| crystal | space group | system | method | remark | result |
|---|---|---|---|---|---|
| La$_{2}$CuSb$_{4}$ | No. 115 | - | r2SCAN | - | heat of formation -0.9 eV per atom |
| SrYPd$_{2}$ | No. 11 | - | r2SCAN+rVV10 | - | K$_{0}$ 63 GPa |
| V$_{5}$Ge | No. 131 | - | revTPSS | - | magnetic moment 0.0 Bohr magnetons per atom |
| Cr5Rh | P4/mmm | - | r2SCAN | - | maximum on-site magnetic moment 2.63 Bohr magnetons; saturation magnetization 0.46 T; absolute spin polarisation at the Fermi level 84 % |
| ordered Mg$_{0.0625}$Cd$_{0.9375}$O | No. 229 | - | HSE06 | - | atomic volume 13 Å^3/atom |
| Cu$_{2}$InGaO$_{4}$ | No. 164 | - | r2SCAN | - | heat of formation -1.4 eV per atom |
| (10$\bar{1}$0) Ta$_{2}$V$_{3}$Ge surface | No. 194 | - | r2SCAN | on (10−10), next to Ta and V | dissociative chemisorption energy of H$_{2}$ with fragments on neighbouring sites at the r²SCAN level -1.45 eV |
| YMg4Pd2 | P42/mnm | (100) surface, slab: large | RPBE | - | H adsorption energy (RPBE) -0.56 eV |
| Mg$_{7}$WBe$_{8}$Si$_{16}$P$_{32}$ | No. 82 | - | r2SCAN | - | magnetic moment 0.0 Bohr magnetons per atom |
| (22$\bar{4}$1) V$_{3}$AsTe$_{3}$ surface | No. 176 | - | r2SCAN | may be polar | surface formation energy 0.7 J/m² |
| Cu$_{20}$NbO$_{12}$(AsO$_{4}$)$_{7}$ | No. 1 | - | r2SCAN+U | - | K$_{0}$ 90 GPa |
| Ta$_{3}$SiTe$_{6}$ | No. 62 | - | r2SCAN+D4 | - | energy per unit area required to peel a layer from the bulk 18.5 meV/Å^2 |